First-principles data

## HfZr3Nb4N8 (P-6m2)
DFT (PBEsol) results
near-Fermi-level density of states (DOS, window half-width ≈ 0.4 eV): 0.371 states/eV per atom
energy of mixing ΔE_mix (reference states: ZrNbN2 and HfNbN2, both in space group P3m1): 0.260 meV atom⁻¹

## Pt4S3Se5 (P3m1), Cl dopant on a S site (site 1 of 3), 1/9 substitution
rev-vdW-DF2 results
near-Fermi-level density of states (DOS, window half-width ≈ 0.4 eV): 0.314 states/eV per atom

## GeSi5C5Sn (P3m1), Bi substituting for Si (site 1 of 5), 1 in 20
DFT (PBE) results
near-Fermi-level density of states (DOS, window half-width ≈ 0.4 eV): 0.148 states/eV per atom

## Mg3Cu2As2Te (P4/mmm), neutral Cu interstitial, 32-atom cell
DFT (PBE) results
near-Fermi-level density of states (DOS, window half-width ≈ 0.4 eV): 0.198 states/eV per atom